First-principles data

Crystal; Symmetry; System; Functional; ΔE vs. the undeformed cell [meV/atom]; Shear stress τ [GPa]
alpha-silver gallium oxide; R-3m; +6.75% [1-100]/[11-20] shear strain; WC; 13.19; 5.158